Within DFT (PBEsol), Sr₂Zn₂Sb₂O in P6₃/mmc (remark: doubtful) is found to have a static dielectric constant κ of 19.7.

A-type yttrium(III) oxide in P3̄m1 (+5.4% shear strain between [0001] and [11-20]) was studied in r2SCAN meta-GGA, where its static dielectric constant κ equals 18.9. When unstrained Y2O3 (Ia-3) is measured, the static permittivity is 15 (approximate value).

Within r2SCAN meta-GGA, BaSiP₂O₈ in C2/m (-2% uniaxial strain along [010]) is found to have a static dielectric constant κ of 7.7.

Within r2SCAN meta-GGA, BiInS₃ in P2₁/m (-0.8% biaxial strain in the (010) plane) is found to have a static dielectric constant κ of 34.5.